Computed values

Ba4LiAg3P4 in Imm2, #44 was studied in HSE06 hybrid DFT, where its mean interatomic distance between lithium and its 3 nearest neighbouring atoms equals 2.576 angstrom.